Task: estimate the r2SCAN result for a Zn atom (bonded to 5 O; 2.01 Å from the defect) at an O vacancy (charge +2; the missing O was bonded to 2 Ga and 1 Zn; nearest metals Zn at 2.0 Å, Ga at 2.2 Å, Ga at 2.9 Å, Zn at 3.3 Å and Ga at 3.5 Å) in amorphous Ga-Zn oxide (Ga:Zn = 1:1) (remark: not checked against measurements; a learned potential made the glass; without the cell's charged background, about 0.2 eV higher per unit of positive charge; with the core hole its sign may differ).
Answer: ΔEB(Zn 1s, initial state) with respect to the pristine-film Zn average 0.09 eV and Zn 1s binding energy shift in the initial-state approximation, relative to the same atom without the defect 0.08 eV